Computed values

ScNiC2 in P4/nmm, wavelength: 633, thickness: 10; r2SCAN, for the best-conducting or the mean polarisation (remark: above a zero of ε1 at 0.88 eV that is too damped to count); energy of the first plasmon for the polarisation of highest conductivity or averaged over polarisations: 14.05 eV
V4C3 in R-3m, no. 166; r2SCAN; net magnetization: 0.00 μB/atom
K3Sb7O9S3 in P63; r2SCAN; bulk elastic modulus: 29 GPa
CuGaTi2O6 in C2/m; DD-r2SCANH with spin-orbit coupling; computed band gap: 2.41 eV
CuSrP3 in P2_12_12_1, no. 19; r2SCAN; formation energy per atom: -0.63 eV atom⁻¹
V4PuO12 in Pbcn, no. 60; r2SCAN; formation energy per atom: -2.66 eV atom⁻¹
Al3YN4 in P6_3mc, no. 186; r2SCAN (remark: without LO-TO splitting); maximum zone-center phonon frequency (no LO-TO splitting): 747 cm⁻¹
PbCuScTe3 in Cmcm; HSE06; computed band gap: 0.73 eV
Sn2Na2Br3Cl3 in R3, no. 146, (10-14) surface; r2SCAN+rVV10; surface formation energy: 0.21 J/m^2
AgSbSe in Pnma, no. 62; r2SCAN+rVV10; computed band gap: 0.14 eV
ZnSiAs2 (zinc silicon arsenide) in Pmc2_1, no. 26; r2SCAN+rVV10; bulk elastic modulus: 79 GPa
Cr3Cs2Te4 in C2/c, no. 15, temperature: 300; Boltzmann equation in r2SCAN (remark: without scattering by spins); direction-averaged lattice contribution to the thermal conductivity at 300 K from Boltzmann transport theory at the r2SCAN level: 0.50 W/mK; worst-direction phonon thermal conductivity k_ph at 300 K (Boltzmann transport, r2SCAN): 0.21 W/mK; max-to-min anisotropy ratio of the phonon thermal conductivity at 300 K from r²SCAN BTE calculations: 3.29